| compound | space group | method | formation energy from the elements [eV per atom] |
|---|---|---|---|
| CoNi3Ge4 | Pm | MACE-MPA-0 (machine-learned potential) | -0.29 |